According to PBEsol, a Cd dopant on a Mg site in MgNi4P2 (space group P4_2/mnm, #136) (1 in 4) has an electronic DOS in a window of about ±0.4 eV centered on the Fermi energy of 0.527 states/eV per atom.